Crystal  Space group  Method  Bulk modulus [GPa]  measured
LiH  Fm-3m  r²SCAN+D4  36  bulk modulus 32.35 GPa (single crystal, 298 K, 7Li isotope, adiabatic)